Simulation summary

KNaCd2BiSb (Cm) / LDA / DOS within ~0.4 eV of E_F 0.124 states/eV per atom
monoclinic Al4 Ca2 Cu1 Pt1 (#6) / r2SCAN+SOC / DOS within ~0.4 eV of E_F 0.361 states/eV per atom
monoclinic Ag2 Al4 Cu1 (#8) / mBEEF / DOS within ~0.4 eV of E_F 0.304 states/eV per atom
Nb8CN4 (P4/mmm), Cl substituting for C, 1 in 4 / TM / DOS within ~0.4 eV of E_F 0.603 states/eV per atom